Simulation summary

Nb2CrRu3 (R-3m) by PBEsol -> calculated density 10.21 g cm⁻³, mean nearest-neighbour distance 2.574 Å, a-axis lattice constant 5.116 Å, unit-cell edge length c 11.65 Å, average distance between Ru and its 12 nearest neighbours 2.714 Å
Pd4MnPt5Ni4 (Amm2) by PBEsol -> calculated density 14.87 g cm⁻³, mean nearest-neighbour distance 2.586 Å, a-axis lattice constant 3.833 Å, cell parameter along the b axis 3.837 Å, unit-cell edge length c 25.67 Å, average distance between Pt and its 12 nearest neighbours 2.719 Å
LaUAs2 (P4/mmm, #123) by PBEsol -> calculated density 8.559 g cm⁻³, mean nearest-neighbour distance 2.942 Å, average distance between U and its 6 nearest neighbours 2.945 Å, average distance between La and its 6 nearest neighbours 2.945 Å
Zr3TiSe4 (Fdd2, #43) by r²SCAN -> calculated density 6.825 g cm⁻³, mean nearest-neighbour distance 2.698 Å, a-axis lattice constant 12.15 Å, cell parameter along the b axis 14.55 Å, unit-cell edge length c 7.020 Å, average distance between Ti and its 8 nearest neighbours 2.875 Å
LiAuHg4In2S8 (Pm, #6) by HSE06 -> calculated density 6.187 g cm⁻³, mean nearest-neighbour distance 2.456 Å, a-axis lattice constant 6.735 Å, cell parameter along the b axis 8.362 Å, unit-cell edge length c 7.112 Å, conventional-cell β 90.24 °
CuAuInAlTe4 (I-4, #82) by r²SCAN -> calculated density 6.284 g cm⁻³, mean nearest-neighbour distance 2.635 Å, a-axis lattice constant 6.227 Å, unit-cell edge length c 12.44 Å, average distance between Cu and its 4 nearest neighbours 2.571 Å, average distance between Au and its 4 nearest neighbours 2.737 Å
PdPt3Sn8 (Pm-3m, #221) by r²SCAN -> calculated density 9.945 g cm⁻³, mean nearest-neighbour distance 2.812 Å, a-axis lattice constant 6.495 Å, average distance between Pt and its 8 nearest neighbours 2.813 Å, average distance between Pd and its 8 nearest neighbours 2.811 Å
Hf2Nb2Se3STe4 (P1, #1) by r2SCAN+D3(BJ) -> calculated density 7.083 g cm⁻³, mean nearest-neighbour distance 2.640 Å, a-axis lattice constant 7.371 Å, cell parameter along the b axis 7.401 Å, unit-cell edge length c 7.429 Å, average distance between Se and its 3 nearest neighbours 2.625 Å